Calculated properties

## Sc3AsO6 (I213)
r2SCAN+D4 results
density: 4.17 g/cc
energy above the lowest-energy combination of other phases: 106 meV/atom

## TiP₂Se₂S₄ (Fdd2)
r2SCAN meta-GGA results
density: 2.62 g/cc
energy above the lowest-energy combination of other phases: 5 meV/atom
cohesive energy: 3.78 eV per atom

## RaIn₂O₄ (Fd3̄m)
r2SCAN meta-GGA results
ΔEf: -2.01 eV per atom

## SrBrCl (P4/nmm)
HSE06 hybrid DFT results
ΔEf: -2.47 eV per atom